DFT results

InN3ScY (Imm2, orthorhombic), -2.4% biaxial strain in the (001) plane
functional: GW (G0W0@PBE)
computed bandgap energy: 1.78 eV

ordered AlP0.5As0.5 (R3m, rhombohedral)
functional: DFT (PBE)
direction-averaged hole mass m_h (harmonic mean): 0.277 m_0

MoNb (Pm-3m, cubic)
functional: DFT (PBE)
remark: without LO-TO splitting
maximum zone-center phonon frequency (no LO-TO splitting): 249 cm⁻¹

marcasite FeS2 (Pnnm), +3% biaxial strain in the (001) plane, other dimensions held
functional: WC
computed bandgap energy: 0.63 eV

perovskite KNiF3 (Pm-3m)
functional: HSEsol
maximum site-projected spin moment: 1.746 Bohr magnetons
experimental value: ordered moment 1.9 μB (perovskite, for Ni, neutron diffraction)

Bi2LiNbO6 (Pm, monoclinic)
functional: DFT (PBE)
remark: doubtful
conduction-band effective mass: 1.03 m_0

CNNb2 (Pmmn, orthorhombic), -1% uniaxial strain along [001]
functional: DFT (PBEsol)
unit-cell edge length a: 3.142 Å
lattice parameter b: 4.400 Å
lattice parameter c: 6.212 Å
ρ: 8.192 g/cm^3
⟨d_NN⟩: 2.181 Å
shortest Nb nearest-neighbour distance: 2.173 Å

P2Zr (Pnma, orthorhombic)
functional: DFT (PBE)
d_max from Zr to its first coordination shell: 2.819 Å